DFT results

We ran DFT-r2SCAN on an ordered Cu₂Se₂.₅S₀.₅(101) slab (space group Pmmn) and found that its surface energy is 0.34 J/m2.
When perovskite strontium hafnium sulfide is calculated with DFT-r2SCAN, the electrons' distance to the next band at their edge is 0.01 eV, the holes' least distance to the next band, among the states near their edge is 0.00 eV, the hole mass in the lightest direction is 0.50 mₑ, the hole mass in the heaviest direction is 0.88 mₑ, the distance from the holes' edge to the other spin's is 0.00 eV and the holes' distance to the next band at their edge is 0.04 eV.
We ran DFT-r2SCAN on LaNi₂P₂ (space group I4/mmm) and found that its net moment is 0.00 μB/atom.
We ran r²SCAN0 on strontium tetraborate (space group Pmn2₁) and found that its net moment is 0.00 μB/atom.
We ran DFT-r2SCAN on the (10-10) surface of Hf4GaN2 (space group P63/mmc) and found that its surface energy is 1.90 J/m2.
We ran DFT-r2SCAN on TiNb₄Mo₃ (space group Pmmm) and found that its phonon-limited resistivity at 300 K along the best direction in r2SCAN, with any correction for spin-orbit coupling is 14.19 μΩ cm.
When Ag₂CdGeTe₄ (space group I4̄) is calculated with Boltzmann equation in r²SCAN, the share of the lattice thermal conductivity that is tunnelling between modes at 300 K by the Boltzmann equation in r2SCAN is 8.00 %, the ratio of the lattice thermal conductivity in r2SCAN at 300 K in the best direction to that in the worst is 1.02, the lattice thermal conductivity in r2SCAN at 300 K in the worst direction is 1.08 W/(m K), the mean width of the phonons, as a share of their frequency, in r2SCAN at 300 K is 5.0 % and the mean lattice thermal conductivity at 300 K by the Boltzmann equation in r2SCAN is 1.09 W/(m K).
We ran r²SCAN+rVV10 on Co₄InAs₃ (space group P6̄m2) and found that its volume is 14.3 Å³/atom.
When Ti₂TlC MAX phase is calculated with DFT-r2SCAN, the bulk modulus is 135 GPa.
We ran HSE06, with r²SCAN's spin-orbit correction on ordered GaTe₀.₂₅Se₀.₇₅ (space group P6₃mc) and found that its theoretical band gap in the photodiode is 1.22 eV.
We ran DFT-r2SCAN on a Mg₆Pd(221) slab (space group Cmcm) and found that its work function is 3.69 eV.
We ran r²SCAN, from the Fermi surface on Sr₂Au₃Sb (space group Imm2) and found that its mean plasma frequency is 3.66 eV.